Crystal  Case  Method  Remark  Result
amorphous In-Ga-Zn oxide (In:Ga:Zn = 1:3:2)  O atom (bonded to 3 Ga; 3.60 Å from the defect) at interstitial H (charge +1; as a hydroxyl; nearest metals Zn at 2.5 Å, In at 2.5 Å, Ga at 2.5 Å, Zn at 2.6 Å and In at 2.7 Å)  LAK on r2SCAN geometries  such values missed their lab check; a learned potential made the glass  quadrupole coupling C_Q of ¹⁷O 4.50 MHz
InGaZnO4 (amorphous, low density, 5.24 g/cm³)  O atom (bonded to 1 In, 1 Ga and 1 Zn at 1.83 to 2.30 Å), defect-free, melt-quenched sample 5  HSE06 on r2SCAN geometries  such values missed their lab check; a learned potential made the glass  quadrupole coupling C_Q of ¹⁷O 4.54 MHz
a-InGaO (In:Ga = 1:5)  O atom (bonded to 2 In and 2 Ga; 3.94 Å from the defect) at interstitial H (charge +1; as a hydroxyl; nearest metals In at 2.4 Å, Ga at 2.5 Å, In at 2.6 Å, Ga at 3.0 Å and Ga at 3.4 Å)  r²SCAN  such values missed their lab check; a learned potential made the glass  quadrupole coupling C_Q of ¹⁷O -1.66 MHz; field-gradient asymmetry η 0.55
amorphous indium gallium zinc oxide with an atomic ratio of In:Ga:Zn = 4:1:1  O atom (bonded to 2 In and 2 Zn; 3.84 Å from the defect) at interstitial H (charge -1; as a hydroxyl; nearest metals Ga at 2.5 Å, In at 2.6 Å, In at 2.7 Å, Ga at 2.8 Å and In at 3.1 Å)  HSE06 on r2SCAN geometries  such values missed their lab check; a learned potential made the glass; metals trap two of the electrons, and in HSE06 such forms are almost never as stable as charge +1; includes a lasting rearrangement of the glass  quadrupole coupling C_Q of ¹⁷O 3.54 MHz
amorphous indium gallium zinc oxide with an atomic ratio of In:Ga:Zn = 10:1:1  O atom (bonded to 3 In; 3.26 Å from the defect) at interstitial H (charge -1; as a hydroxyl; nearest metals In at 2.6 Å, In at 2.6 Å, In at 2.8 Å, In at 2.9 Å and In at 3.0 Å)  r²SCAN  such values missed their lab check; a learned potential made the glass; it may ionize in a larger cell; metals trap two of the electrons, and in HSE06 such forms are almost never as stable as charge +1; includes a lasting rearrangement of the glass  quadrupole coupling C_Q of ¹⁷O 5.62 MHz; field-gradient asymmetry η 0.88
amorphous In-Ga-Zn oxide (In:Ga:Zn = 1:2:1)  O atom (bonded to 1 In and 2 Ga; 3.95 Å from the defect) at an O vacancy holding one H (charge -1; as H on metal; the missing O was bonded to 1 Ga and 3 Zn; nearest metals Zn at 1.7 Å, Zn at 1.8 Å, Zn at 2.3 Å, Ga at 2.8 Å and In at 3.5 Å)  LAK on r2SCAN geometries  such values missed their lab check; a learned potential made the glass; metals trap two of the electrons, and in HSE06 such forms are almost never as stable as charge +1  quadrupole coupling C_Q of ¹⁷O 5.39 MHz
amorphous In-Ga-Zn oxide (In:Ga:Zn = 2:2:1)  O atom (bonded to 1 In and 2 Ga; 2.54 Å from the defect) at interstitial H (charge -1; as H on metal; nearest metals Ga at 1.6 Å, In at 1.9 Å, Ga at 2.7 Å, Zn at 3.1 Å and Ga at 3.2 Å)  LAK on r2SCAN geometries  such values missed their lab check; a learned potential made the glass; usually not the lowest form at this charge  quadrupole coupling C_Q of ¹⁷O 4.74 MHz
amorphous In-Ga oxide (In:Ga = 1:2)  O atom (bonded to 2 In and 2 Ga at 1.92 to 2.23 Å), defect-free, quenched sample 2  r2SCAN with semicore states  such values missed their lab check; a learned potential made the glass  quadrupole coupling C_Q of ¹⁷O 1.45 MHz